First-principles data

With DFT (PBEsol), we obtain for Sr2Al3Ge (space group R-3m) an incompressibility of 53 GPa.
Calculations on Li2YScSe2S2 (space group P2/m) with DFT (PBEsol) yield an incompressibility of 51 GPa.
Calculations on LaScAu2O6 (space group P2/m) with SevenNet-0 (machine-learned potential) yield an incompressibility of 103 GPa.
With PET-OMAD-S (machine-learned potential), we obtain for Mg2YAs2 (space group P-3m1) an incompressibility of 66 GPa.
With DFT (PBEsol), we obtain for Ba4Sb3AsO14 (space group C2/m) an incompressibility of 134 GPa.
Calculations on Ga2TeSe (space group P4mm) with MACE-MPA-0 (machine-learned potential) yield an incompressibility of 39 GPa.
With DFT (PBEsol), we obtain for RhNiIn2 (space group Fm-3m) an incompressibility of 155 GPa.
With MACE-MPA-0 (machine-learned potential), we obtain for Sr2Pd (space group Fm-3m) an incompressibility of 25 GPa.
Calculations on Ba4AsBiO (space group I4mm) with PET-OMAD-S (machine-learned potential) yield an incompressibility of 32 GPa.
With PET-OMAD-S (machine-learned potential), we obtain for Al2GaN3 (space group P-3m1) an incompressibility of 265 GPa.
Calculations on Ga2Al2AsSb3 (space group P3m1) with PET-OMat-S (machine-learned potential) yield an incompressibility of 48 GPa.
With r2SCAN meta-GGA, we obtain for MnP-type iridium monosilicide an incompressibility of 231 GPa.
Calculations on Ag2InAlS2Se2 (space group P1) with DFT (PBEsol) yield an incompressibility of 60 GPa.
With r2SCAN meta-GGA, we obtain for Sc2GaN3 (space group Immm) an incompressibility of 214 GPa.
With DFT (PBEsol), we obtain for Sc4HfZrIn2 (space group I4/mmm) an incompressibility of 79 GPa.
With PET-OMat-S (machine-learned potential), we obtain for GeSi2C2Sn (space group P3m1) an incompressibility of 108 GPa.
With DFT (PBEsol), we obtain for MgGeN2 (magnesium germanium nitride) (space group I-42d) an incompressibility of 157 GPa.
Calculations on CdZrSeO6 (space group P312) with DFT-LDA yield an incompressibility of 131 GPa.
Calculations on Rb2CaThO4 (space group P2/m) with MACE-MPA-0 (machine-learned potential) yield an incompressibility of 66 GPa.
Calculations on Ti2TaC2 (space group C2/c) with MACE-MPA-0 (machine-learned potential) yield an incompressibility of 205 GPa.
Calculations on NaLuTe2 (space group R-3m) with PET-OMat-S (machine-learned potential) yield an incompressibility of 30 GPa.
With PET-MAD-S 1.6 (machine-learned potential), we obtain for HfV5 (space group P-3m1) an incompressibility of 127 GPa.
Calculations on Pd2AgSn (space group Fm-3m) with MACE-MPA-0 (machine-learned potential) yield an incompressibility of 108 GPa.
Calculations on Mo2RhNi (space group P4/mmm) with r2SCAN meta-GGA yield an incompressibility of 272 GPa.